Computed values

Q: What does DFT-r2SCAN give for Sn2Zr3HfN2 in P3m1?
A: The number of 5p electrons per tin atom in filled states is 2.8, the EF-referenced center of mass of the occupied Sn 5p partial DOS is -3.53 eV, the number of 2p electrons per nitrogen atom in filled states is 4.0 and the EF-referenced center of mass of the occupied N 2p partial DOS is -5.63 eV.

Q: What does DFT-r2SCAN give for UIrGe2 in Immm?
A: The D(EF) is 0.60 per eV per atom.